Simulation summary

At the DFT-r2SCAN level, W₄Pt₅Cu [P4/mmm, no. 123] shows a V_zz at the Cu nucleus of 2.72 ×10²¹ V/m², a Cu quadrupolar asymmetry parameter η_Q of 0.00, an unsigned quadrupole coupling constant (QCC) of Cu of 14.5 MHz and a highest NQR transition frequency for Cu of 7.24 MHz. At the r2SCAN+rVV10 level, C2H5ClN6PbS [P21/c] shows a V_zz at the Cl nucleus of 3.11 ×10²¹ V/m², a Cl quadrupolar asymmetry parameter η_Q of 0.68, an unsigned quadrupole coupling constant (QCC) of Cl of 6.15 MHz and a highest NQR transition frequency for Cl of 3.30 MHz. According to r2SCAN+U, Cs₂WOF₅ [I4mm, no. 107] has a V_zz at the Cs nucleus of 0.85 ×10²¹ V/m², a Cs quadrupolar asymmetry parameter η_Q of 0.08, an unsigned quadrupole coupling constant (QCC) of Cs of 0.071 MHz, a highest NQR transition frequency for Cs of 0.015 MHz, a V_zz at the W nucleus of -9.89 ×10²¹ V/m² and a W quadrupolar asymmetry parameter η_Q of 0.00. According to DFT-r2SCAN, Rh₇SnBi₂Te₂ [C2/m, no. 12] has a V_zz at the Te nucleus of -4.35 ×10²¹ V/m² and a Te quadrupolar asymmetry parameter η_Q of 0.23. According to DFT-r2SCAN, LiRhO2 [Fd-3m] has a V_zz at the O nucleus of -2.58 ×10²¹ V/m², an O quadrupolar asymmetry parameter η_Q of 0.00, an unsigned quadrupole coupling constant (QCC) of O of 1.60 MHz and a highest NQR transition frequency for O of 0.479 MHz. According to r2SCAN+rVV10, C₁₈H₃₆N₈O₈S₂ [P1̄, no. 2] has a V_zz at the S nucleus of 21.3 ×10²¹ V/m², a S quadrupolar asymmetry parameter η_Q of 0.58, an unsigned quadrupole coupling constant (QCC) of S of 35.8 MHz and a highest NQR transition frequency for S of 18.9 MHz. According to r2SCAN+rVV10, K₃ZrS₃ [C2/m, no. 12] has a V_zz at the Zr nucleus of -7.88 ×10²¹ V/m², a Zr quadrupolar asymmetry parameter η_Q of 0.52, an unsigned quadrupole coupling constant (QCC) of Zr of 33.6 MHz and a highest NQR transition frequency for Zr of 9.60 MHz. According to DFT-r2SCAN, Na2PbP4O12 [P4/nbm] has a V_zz at the Na nucleus of 1.73 ×10²¹ V/m², a Na quadrupolar asymmetry parameter η_Q of 0.86, an unsigned quadrupole coupling constant (QCC) of Na of 4.36 MHz, a highest NQR transition frequency for Na of 2.43 MHz, a V_zz at the Pb nucleus of 1.80 ×10²¹ V/m² and a Pb quadrupolar asymmetry parameter η_Q of 0.00. According to r2SCAN+U+rVV10, Cs₂RbFeCl₆ [Fm3̄m, no. 225] has a V_zz at the Cs nucleus of 0.00 ×10²¹ V/m², a V_zz at the Rb nucleus of 0.03 ×10²¹ V/m², a Rb quadrupolar asymmetry parameter η_Q of 0.00, an unsigned quadrupole coupling constant (QCC) of Rb of 0.097 MHz, a highest NQR transition frequency for Rb of 0.048 MHz and a V_zz at the Fe nucleus of 0.00 ×10²¹ V/m². At the r2SCAN+rVV10 level, MgGa₂Se₂S₂ [R3̄m, no. 166] shows a V_zz at the Mg nucleus of 0.101 ×10²¹ V/m², a Mg quadrupolar asymmetry parameter η_Q of 0.00, an unsigned quadrupole coupling constant (QCC) of Mg of 0.485 MHz, a highest NQR transition frequency for Mg of 0.146 MHz, a V_zz at the Ga nucleus of -7.55 ×10²¹ V/m² and a Ga quadrupolar asymmetry parameter η_Q of 0.00. According to r2SCAN+rVV10, C8H10Br2Cl4N6O2Pd [P-1] has a V_zz at the O nucleus of -13.6 ×10²¹ V/m², an O quadrupolar asymmetry parameter η_Q of 0.41, an unsigned quadrupole coupling constant (QCC) of O of 8.41 MHz, a highest NQR transition frequency for O of 2.44 MHz, a V_zz at the Br nucleus of 83.5 ×10²¹ V/m² and a Br quadrupolar asymmetry parameter η_Q of 0.04. According to DFT-r2SCAN, Ba₂IrN₂ [I4/mmm, no. 139] has a V_zz at the Ba nucleus of 7.94 ×10²¹ V/m², a Ba quadrupolar asymmetry parameter η_Q of 0.00, an unsigned quadrupole coupling constant (QCC) of Ba of 45.3 MHz, a highest NQR transition frequency for Ba of 22.6 MHz, a V_zz at the N nucleus of -6.62 ×10²¹ V/m² and a N quadrupolar asymmetry parameter η_Q of 0.00.